Computed values

Task: estimate the HSE06 result for a complex of a Ga vacancy and Mg replacing Ga in wurtzite GaN in P6₃mc (net spin moment: 2 μB for charge 0, 3 μB for charge -1, metastable defect configuration for charge 0) (remark: may be a broken-symmetry spin state; the spin is unsure; the carrier changes its orbital on the way; such barriers missed their lab check, and real ones can be far lower).
Answer: ΔE_b for h⁺ capture (Marcus), initial charge state -1 0.21 eV

Q: What does r2SCAN+rVV10 give for Ga-substituted polar orthorhombic Hf₀.₇₅Zr₀.₂₅O₂ with Ga on 12.5% of cation sites and 3.12% of the O sites vacant to compensate it (no applied stress, Hf₂₁Zr₇Ga₄O₆₂ quasirandom supercell (one configuration), homogeneous reversal via polar-spacer layer interchange)?
A: The mean anion–cation relative displacement is 0.444 Å and the Z* of an anion averaged over its travel is -1.95 e.

Task: estimate the B3LYP-D4/C-PCM result for the first TS on the W–O cleavage pathway for F⁻ attack on the WO₃ model cluster WO₂(OH)-OWO₂OH in aqueous solution (no further explicit waters, etchant at 1 mol/L, a path on which the metal first binds the new group; at this point: W-F forms and H transfer).
Answer: W–O_LG distance (LG: leaving group) 1.910 Å, magnitude of the imaginary vibrational frequency 261 cm-1, W-F distance (forming bond) 2.453 Å and forming bond–leaving group bond angle 80 °

Task: estimate the RPBE//rev-vdW-DF2 result for the reaction Ni(CH2CHCH2)(Cp)* → Ni(CH2CHCH2)* + (Cp)* on Ni-terminated δ-Ni2Si(100) (axes b < a < c) precovered with 22.9 Ni per nm² (lateral cell area: 1.05 nm²) (remark: an adsorbate's ring lies on the surface, and has nearly left its metal; an adsorbed state may be short-lived; the program warned about an electronic state).
Answer: forward activation barrier from the adsorbed reactant 0.22 eV

Q: What does rev-vdW-DF2 give for a single Sb-for-Mo substitution in the uppermost atomic plane of Mo(111) (remark: this method missed its lab check on pure metals)?
A: The substitutional incorporation energy (Sb source: gaseous SbH₃ minus 3/2 H₂, Mo sink: crystalline Mo) is -3.70 eV and the segregation energy E_seg with respect to the same type of site at a depth of 5.2 Å (negative if this site is favoured) is -3.39 eV.

Q: What does r2SCAN+rVV10 give for the band of the O-H stretch of weakly hydrogen-bonded OH bonded to Si (the lower in wavenumber of 2 such; one mode per cell) at the reacting site before the step O-H* + Hf(NEtMe)4 → O-Hf(NEtMe)3* + HNEtMe on (101) surface of α-cristobalite SiO₂ with 4.9 Q³ silanols/nm² (A_cell = 1.6 nm²) (remark: such values missed their lab check in r2SCAN+rVV10; rough for a hydrogen-bonded group)?
A: The anharmonic vibrational frequency in the Morse approximation is 3500 cm-1.

Task: estimate the r2SCAN result for an O atom (neighbours Ga at 1.87 Å (which has 4 O), Ga at 1.88 Å (4 O), In at 2.09 Å (4 O); 3.1 Å from the defect) at an O vacancy holding one H (charge +1; as H on metal; the missing O was bonded to 2 In and 2 Ga; nearest metals Ga at 1.9 Å, Ga at 2.4 Å, In at 2.4 Å, In at 2.8 Å and In at 3.4 Å) in amorphous InGaZnO_x (In/Ga/Zn molar ratio 2/3/1) (remark: not checked against measurements; a learned potential made the glass; without the cell's charged background, about 0.2 eV higher per unit of positive charge; with the core hole its sign may differ).
Answer: initial-state chemical shift of the O 1s binding energy from its mean in the defect-free film 0.49 eV and initial-state O 1s core-level binding energy shift relative to the same atom in the defect-free structure 0.30 eV

Q: What does HSE06 on r2SCAN geometries give for an O atom (bonded to 2 In and 1 Ga; to 2 In, 1 Ga and 1 Zn without the defect; 2.74 Å from the defect) at an O vacancy with one H 2.3 Å away (charge -1; as H on metal; the missing O was bonded to 2 In and 1 Ga; the metals nearest to the vacant site are Ga at 1.4 Å, In at 1.8 Å, In at 2.2 Å, Ga at 3.3 Å and Zn at 3.5 Å) in melt-quenched amorphous InGaZnO₄ (quench rate 3 K/ps) (remark: such values missed their lab check; a learned potential made the glass; metals trap two of the electrons, and in HSE06 such forms are almost never as stable as charge +1)?
A: The ¹⁷O quadrupole coupling constant (C_Q) is 4.14 MHz.

Task: estimate the LAK on r2SCAN geometries result for a Zn atom (bonded to 4 O; 2.54 Å from the defect) at interstitial H (charge -1; as a hydroxyl; nearest metals Zn at 2.5 Å, Zn at 2.7 Å, In at 2.8 Å, Zn at 2.8 Å and In at 3.1 Å) in a-InZnO (In:Zn = 1:2) (remark: such values missed their lab check; a learned potential made the glass; it may ionize in a larger cell; metals trap two of the electrons, and in HSE06 such forms are almost never as stable as charge +1; includes a lasting rearrangement of the glass).
Answer: nuclear quadrupole coupling constant C_Q of ⁶⁷Zn 13.9 MHz

Q: What does r2SCAN+rVV10 give for the band of the symmetric C-H stretch of CH3 bonded to N (the lower in wavenumber of 2 such; one mode per cell) at the reacting site after the step N-H* + Hf(NMe2)4 → N-Hf(NMe2)3* + HNMe2 on β-Si₃N₄(10-10) with 4.5 NH₂/nm² and 4.5 NH/nm² (A_cell = 1.3 nm²) (remark: the product may have lower forms)?
A: The avg. bond length (stretching bonds) is 1.108 Å and the longitudinal Cartesian force constant between the bonded atoms is 25.4 eV/Å².

Q: What does PBEsol ΔSCF on r2SCAN+rVV10 geometries give for a C atom (in C6H18HfN3; bonded to 3 H and N; one of 6 alike) of the adsorbed product of the step O-H* + Hf(NMe2)4 → O-Hf(NMe2)3* + HNMe2 on hydroxylated hexagonal (wurtzite) ZnO(10-10) with terminal OH at 3.0, bridging OH at 3.0 and H₂O at 3.0 per nm² (0.75 nm⁻² coverage) (remark: its lab check passed, but had no case like this; the product may have lower forms)?
A: The C 1s BE (vs. E_vac of the adsorbate-free surface, one-point calibration to experiment) is 289.85 eV.

Q: What does HSE06 ΔSCF give for an In atom (bonded to 6 O at 2.08 to 2.41 Å; 2.8 Å from the defect's centre; 0.7 Å into the amorphous InGaZnO4 from the interface) at an O vacancy with added N (charge +5; 1.9 Å into the amorphous InGaZnO4 from the interface) in a stack of Al₂O₃ on InGaZnO₄ (both amorphous) (remark: atoms' shifts narrowly missed their lab check; one small model of the interface; includes a wider rearrangement of the stack; an unsure alignment; atoms move off their sites; the passivant doesn't stay bonded at the defect)?
A: The indium 3d binding energy minus its average over the interior of the amorphous InGaZnO₄ lacking the defect is 1.16 eV.